* (112̄0)-oriented CdSiN₂ surface [R3m], 7.9 Å film: DFT (PBE) specific surface energy 0.3 J/m^2
* (0001)-oriented 1T-MnLi₂O₂ surface, 15.7 Å film: PBE+U (remark: doubtful: it includes the strain energy of another functional's geometry) specific surface energy 0.4 J/m^2
* (010)-oriented ordered PtGe₀.₅Si₀.₅ surface [Pmc2₁], 12.2 Å film: PET-OMat-S (machine-learned potential) specific surface energy 1.5 J/m^2
* (010)-oriented ordered Ta₀.₅Nb₀.₅P surface [Cm], 8.4 Å film: DFT-LDA (remark: doubtful: it includes the strain energy of another functional's geometry) specific surface energy 3.1 J/m^2
* (110)-oriented B3 aluminium antimonide surface, 15.4 Å film: DFT (PBE) specific surface energy 0.5 J/m^2
* (110)-oriented strontium disilicide surface [I4₁/amd], 7.7 Å film: vdW-DF-cx (remark: doubtful: it includes the strain energy of another functional's geometry) specific surface energy 1.0 J/m^2
* greenockite (cadmium monosulfide), (112̄0) slab, 10.3 Å film: PBE+D3 (remark: doubtful: it includes the strain energy of another functional's geometry) specific surface energy 0.5 J/m^2
* (112̄0)-oriented Ti₄SiPd surface [P6̄m2], 6.7 Å film: DFT (PBEsol) (remark: doubtful: it includes the strain energy of another functional's geometry) specific surface energy 2.1 J/m^2
* (100)-oriented ordered Si₁.₅Ge₀.₅C surface [I4̄m2], 6.6 Å film: PBE+D3(BJ) (remark: doubtful: it includes the strain energy of another functional's geometry) specific surface energy 1.6 J/m^2
* (001)-oriented PtSrSi surface [P2₁3], 9.8 Å film: PET-MAD-S 1.6 (machine-learned potential) specific surface energy 1.2 J/m^2
* (112̄0)-oriented WTaN₂ surface [P6̄m2], 4.3 Å film: DFT (PBE) (remark: doubtful: it includes the strain energy of another functional's geometry) specific surface energy 2.6 J/m^2
* (112̄0)-oriented Y₂Ca₂CAs₂ surface [P6̄m2], 8.3 Å film: DFT (PBEsol) specific surface energy 0.8 J/m^2